Simulation summary

## ZnPt₂Zr [No. 225]
SOGGA results
density of states within about 0.2 eV of the Fermi energy: 0.499 states/eV per atom
mean carrier speed at the Fermi energy: 6.627 10⁵ m/s
Drude plasma energy ħω_p averaged over directions: 5.912 eV
mean ρ0 × λ over crystal directions: 9.517 10⁻¹⁶ Ω m²

## 3R-niobium(IV) selenide, -0.5% uniaxial deformation along [11-20]
GFN1-xTB (tight binding) results
remark: doubtful: it relaxed to a cell whose proportions differ from the given one's by over 8%
density of states within about 0.2 eV of the Fermi energy: 1.488 states/eV per atom
mean carrier speed at the Fermi energy: 1.238 10⁵ m/s
elastic strain energy: 0.034 meV atom⁻¹
uniaxial stress σ (positive in tension): -0.237 GPa

## Al₅Ga [No. 187]
OFR2 results
density of states within about 0.2 eV of the Fermi energy: 0.368 states/eV per atom

## Ru₅NiCo₂ [No. 139]
optB86b-vdW results
density of states within about 0.2 eV of the Fermi energy: 1.343 states/eV per atom
DOS spin polarization near EF: 1.51 %
maximum local spin moment: 0.710 Bohr magnetons

## Ga₃AuCa₂ [No. 8]
BEEF-vdW results
density of states within about 0.2 eV of the Fermi energy: 0.433 states/eV per atom

## CaIr₂SiPb [No. 107]
r2SCAN meta-GGA results
density of states within about 0.2 eV of the Fermi energy: 0.272 states/eV per atom

## TaCo2Ga [Fm-3m], -3.6% biaxial strain in the (001) plane
WC results
density of states within about 0.2 eV of the Fermi energy: 0.694 states/eV per atom
mean carrier speed at the Fermi energy: 2.552 10⁵ m/s
DOS spin polarization near EF: 14.58 %
maximum local spin moment: 0.688 Bohr magnetons

## Ru2PdSi2 [P4/mbm]
GAM results
density of states within about 0.2 eV of the Fermi energy: 0.568 states/eV per atom

## GaZrSc₂C [No. 123]
WC results
density of states within about 0.2 eV of the Fermi energy: 0.394 states/eV per atom

## ZrMo2N [P4/nmm]
HSE06 hybrid DFT results
density of states within about 0.2 eV of the Fermi energy: 0.349 states/eV per atom

## Ag₂Au [No. 12], -2.25% equibiaxial strain in (001)
DFT (PBEsol) results
density of states within about 0.2 eV of the Fermi energy: 0.260 states/eV per atom
elastic strain energy: 9.335 meV atom⁻¹
mean in-plane stress (negative in compression): -4.381 GPa

## AuAgPt₂ [No. 10], (001) biaxial strain, ε∥ = +2%, ε⊥ = 0
rev-vdW-DF2 results
density of states within about 0.2 eV of the Fermi energy: 0.560 states/eV per atom
mean carrier speed at the Fermi energy: 5.549 10⁵ m/s
elastic strain energy: 16.97 meV atom⁻¹
mean in-plane stress (negative in compression): 7.992 GPa

## platinum monosulfide (PtS) [No. 160]
r2SCAN meta-GGA results
density of states within about 0.2 eV of the Fermi energy: 0.365 states/eV per atom

## SrCa2LaNi [P4/mmm], -1.5% biaxial strain in the (100) plane
r²SCAN+rVV10 results
density of states within about 0.2 eV of the Fermi energy: 0.713 states/eV per atom

## Al₃GaN₂As₂ [No. 35]
DFT-LDA results
density of states within about 0.2 eV of the Fermi energy: 0.168 states/eV per atom

## GaAl₃As₂Bi₂ [No. 156], at the lattice parameters of GaAl₃As₂Sb₂
HSE06 hybrid DFT results
density of states within about 0.2 eV of the Fermi energy: 0.021 states/eV per atom

## CrNb₂Ti [No. 123], at the lattice parameters of TiV₂Cr
HSE06 hybrid DFT results
density of states within about 0.2 eV of the Fermi energy: 0.715 states/eV per atom
mean carrier speed at the Fermi energy: 5.823 10⁵ m/s

## PdSi₂ [No. 225], at the lattice parameters of PdAl₂
LAK results
density of states within about 0.2 eV of the Fermi energy: 0.309 states/eV per atom
mean carrier speed at the Fermi energy: 8.537 10⁵ m/s

## Cu2Br3Cl [Pm], on the lattice of Ag2Br3Cl
rVV10 results
density of states within about 0.2 eV of the Fermi energy: 0.630 states/eV per atom
DOS spin polarization near EF: -9.88 %
maximum local spin moment: 0.420 Bohr magnetons

## Sr2PdPt [R3m], on the lattice of Sr2PdCu
DFT (PBEsol) results
density of states within about 0.2 eV of the Fermi energy: 0.637 states/eV per atom
mean carrier speed at the Fermi energy: 2.682 10⁵ m/s

## Ge₄AsP₃ [No. 107], at a pressure of 6 GPa
DFT (PBEsol) results
density of states within about 0.2 eV of the Fermi energy: 0.204 states/eV per atom

## Sn₂Ti [No. 140]
HSE06 hybrid DFT results
density of states within about 0.2 eV of the Fermi energy: 0.349 states/eV per atom

## AlGa₂BSb₄ [No. 156]
r2SCAN meta-GGA results
density of states within about 0.2 eV of the Fermi energy: 0.031 states/eV per atom

## Pd₅TlAs [No. 123], at the lattice parameters of CdPd₅As
DFT-LDA results
density of states within about 0.2 eV of the Fermi energy: 0.152 states/eV per atom

## CoPtMo₂ [No. 25]
DFT (PBEsol) results
density of states within about 0.2 eV of the Fermi energy: 0.635 states/eV per atom
mean carrier speed at the Fermi energy: 4.354 10⁵ m/s
shear modulus (VRH average): 150.0 GPa
modulus of elasticity (Hill average): 384.5 GPa
Poisson's ratio νH in the Hill approximation: 0.281
longitudinal sound velocity vl (polycrystalline): 6.063 km/s

## ZrHfSbN [No. 187]
r2SCAN meta-GGA results
density of states within about 0.2 eV of the Fermi energy: 0.385 states/eV per atom

## Nb₂S [No. 129], +3% strain along [110], no Poisson relaxation
r²SCAN+rVV10 results
density of states within about 0.2 eV of the Fermi energy: 0.621 states/eV per atom
elastic strain energy: 13.95 meV atom⁻¹
uniaxial stress σ (positive in tension): 8.421 GPa

## Sn3S2Se2Te2 [P3m1]
r²SCAN+rVV10 results
density of states within about 0.2 eV of the Fermi energy: 0.211 states/eV per atom

## Au₂AgY [No. 123], at the lattice parameters of YRhAu₂
DFT (PBEsol) results
density of states within about 0.2 eV of the Fermi energy: 0.643 states/eV per atom
mean carrier speed at the Fermi energy: 5.251 10⁵ m/s

## IrV₂Ti [No. 216]
rSCAN results
density of states within about 0.2 eV of the Fermi energy: 0.748 states/eV per atom
mean carrier speed at the Fermi energy: 3.701 10⁵ m/s

## LiTa₂ [No. 11]
DFT (PBEsol) results
density of states within about 0.2 eV of the Fermi energy: 1.052 states/eV per atom

## PdRh₂Zr [No. 123], at the lattice parameters of TiRh₂Pd
r2SCAN meta-GGA results
density of states within about 0.2 eV of the Fermi energy: 0.802 states/eV per atom
mean carrier speed at the Fermi energy: 4.301 10⁵ m/s
Drude plasma energy ħω_p averaged over directions: 5.882 eV
intraband plasma frequency ωp (E ∥ ab): 5.954 eV
c-axis unscreened plasma energy: 5.735 eV
mean ρ0 × λ over crystal directions: 7.592 10⁻¹⁶ Ω m²